Computed values

transition-state theory on r2SCAN-D4//PBE0-D3(BJ) run on the gas-phase reaction B(OMe)3 → BH(OMe)2 + HCHO (remark: not checked against measurements) finished: log10(k∞/s⁻¹) at 200 °C = -19.4, log10(k∞/s⁻¹) at 300 °C = -13.6, log10(k∞/s⁻¹) at 400 °C = -9.5
transition-state theory on CCSD(T)//PBE0-D3(BJ) run on gas-phase reaction AlH2(SH) → AlH + H2S (remark: not checked against measurements) finished: log10(k∞/s⁻¹) at 200 °C = -17.2, log10(k∞/s⁻¹) at 300 °C = -11.8, log10(k∞/s⁻¹) at 400 °C = -8.0